Simulation summary

Task: estimate the r2SCAN on r2SCAN+rVV10 geometries result for a surface Al atom (bonded to 3 O, and to O of the adsorbate; 0.5 Å above the adsorbate-free surface's top heavy atom) beside intact adsorbed CF3COOH on bare α-Al2O3(0001) (coverage 0.73 per nm²) (remark: at best metastable, as a reacted form is lower; a bond of the surface opens).
Answer: net Bader charge of the aluminum atom in the ground state 2.48 e and Bader charge of Al with the core hole (hole charge included) 2.96 e